We ran r2SCAN+rVV10 on C₁₃H₁₀Cl₅NO in P1̄ and found that its ⟨q_Bader⟩(C) is 0.19 e, its ⟨q_Bader⟩(H) is 0.11 e, its ⟨q_Bader⟩(O) is -1.23 e, its ⟨q_Bader⟩(N) is -1.34 e and its ⟨q_Bader⟩(Cl) is -0.19 e.

When BaSm₂O₄ in Pnma is calculated with r2SCAN, the ⟨q_Bader⟩(Ba) is 1.51 e, the ⟨q_Bader⟩(Sm) is 2.13 e and the ⟨q_Bader⟩(O) is -1.45 e.

When beta-NaOH·4H₂O is calculated with r2SCAN+rVV10, the ⟨q_Bader⟩(Na) is 0.89 e, the ⟨q_Bader⟩(O) is -1.28 e and the ⟨q_Bader⟩(H) is 0.61 e.

We ran r2SCAN+U on TiTa₂O₆ in C2/m and found that its ⟨q_Bader⟩(Ti) is 1.93 e, its ⟨q_Bader⟩(Ta) is 2.93 e and its ⟨q_Bader⟩(O) is -1.30 e.

When Cs₃VBr₆ in R3̄c is calculated with r2SCAN+U+rVV10, the ⟨q_Bader⟩(Cs) is 0.85 e, the ⟨q_Bader⟩(V) is 1.66 e and the ⟨q_Bader⟩(Br) is -0.70 e.

We ran r2SCAN on ordered Ba₀.₅Sr₁.₅Ga in Pmc2₁ and found that its ⟨q_Bader⟩(Ba) is 1.01 e, its ⟨q_Bader⟩(Sr) is 1.17 e and its ⟨q_Bader⟩(Ga) is -2.26 e.

We ran r2SCAN on Mg23Al30 in R-3 and found that its ⟨q_Bader⟩(Mg) is 1.46 e and its ⟨q_Bader⟩(Al) is -1.12 e.

We ran r2SCAN on FeIr₂ in Cm and found that its ⟨q_Bader⟩(Fe) is 0.68 e and its ⟨q_Bader⟩(Ir) is -0.34 e.

When Na₂Mn(CO₃)(PO₄) in P2₁/m is calculated with r2SCAN+U, the ⟨q_Bader⟩(Na) is 0.90 e, the ⟨q_Bader⟩(Mn) is 1.88 e, the ⟨q_Bader⟩(C) is 2.39 e, the ⟨q_Bader⟩(P) is 3.87 e and the ⟨q_Bader⟩(O) is -1.42 e.

When Sr₂VF₇ in P2₁/c is calculated with r2SCAN+U, the ⟨q_Bader⟩(Sr) is 1.74 e, the ⟨q_Bader⟩(V) is 2.12 e and the ⟨q_Bader⟩(F) is -0.80 e.

We ran r2SCAN on Zr₃Zn₄Se in I4/mcm and found that its ⟨q_Bader⟩(Zr) is 1.42 e, its ⟨q_Bader⟩(Zn) is -0.71 e and its ⟨q_Bader⟩(Se) is -1.41 e.

We ran r2SCAN on RbSr₂RuO₅ in Immm and found that its ⟨q_Bader⟩(Rb) is 0.83 e, its ⟨q_Bader⟩(Sr) is 1.58 e, its ⟨q_Bader⟩(Ru) is 2.08 e and its ⟨q_Bader⟩(O) is -1.21 e.

When GaAmTeO₆ in P3̄1c is calculated with r2SCAN, the ⟨q_Bader⟩(Ga) is 2.02 e, the ⟨q_Bader⟩(Am) is 2.26 e, the ⟨q_Bader⟩(Te) is 3.43 e and the ⟨q_Bader⟩(O) is -1.28 e.

When Mg3NiAl3Si2 in P-62m is calculated with r2SCAN, the ⟨q_Bader⟩(Mg) is 1.61 e, the ⟨q_Bader⟩(Ni) is -3.41 e, the ⟨q_Bader⟩(Al) is 1.35 e and the ⟨q_Bader⟩(Si) is -2.73 e.

When Ca3Cu3Ge in C2/m is calculated with r2SCAN, the ⟨q_Bader⟩(Ca) is 1.33 e, the ⟨q_Bader⟩(Cu) is -0.99 e and the ⟨q_Bader⟩(Ge) is -1.02 e.

When Rb₃VTeSe₃ in R3m is calculated with r2SCAN+rVV10, the ⟨q_Bader⟩(Rb) is 0.80 e, the ⟨q_Bader⟩(V) is 1.41 e, the ⟨q_Bader⟩(Te) is -1.00 e and the ⟨q_Bader⟩(Se) is -0.93 e.

When BaRhIn in P2₁3 is calculated with r2SCAN, the ⟨q_Bader⟩(Ba) is 1.22 e, the ⟨q_Bader⟩(Rh) is -1.20 e and the ⟨q_Bader⟩(In) is -0.02 e.

We ran r2SCAN on NiCuZn₂ in Fm3̄m and found that its ⟨q_Bader⟩(Ni) is -0.28 e, its ⟨q_Bader⟩(Cu) is -0.12 e and its ⟨q_Bader⟩(Zn) is 0.20 e.

When BaPd5As3 in Cmcm is calculated with r2SCAN, the ⟨q_Bader⟩(Ba) is 1.35 e, the ⟨q_Bader⟩(Pd) is -0.17 e and the ⟨q_Bader⟩(As) is -0.17 e.

We ran r2SCAN+rVV10 on CsFeUSe₃ in Cmcm and found that its ⟨q_Bader⟩(Cs) is 0.80 e, its ⟨q_Bader⟩(Fe) is 0.69 e, its ⟨q_Bader⟩(U) is 1.84 e and its ⟨q_Bader⟩(Se) is -1.11 e.

We ran r2SCAN+U on CsNiPdF₅ in Imma and found that its ⟨q_Bader⟩(Cs) is 0.94 e, its ⟨q_Bader⟩(Ni) is 1.51 e, its ⟨q_Bader⟩(Pd) is 1.10 e and its ⟨q_Bader⟩(F) is -0.71 e.

When CePdSb in P6₃/mmc is calculated with r2SCAN, the ⟨q_Bader⟩(Ce) is 1.59 e, the ⟨q_Bader⟩(Pd) is -0.83 e and the ⟨q_Bader⟩(Sb) is -0.76 e.

We ran r2SCAN on Hf₂Cu₂Ga₃ in Cmcm and found that its ⟨q_Bader⟩(Hf) is 1.53 e, its ⟨q_Bader⟩(Cu) is -0.47 e and its ⟨q_Bader⟩(Ga) is -0.70 e.

We ran r2SCAN on LaCu₄Al in Cmmm and found that its ⟨q_Bader⟩(La) is 1.43 e, its ⟨q_Bader⟩(Cu) is -0.62 e and its ⟨q_Bader⟩(Al) is 1.04 e.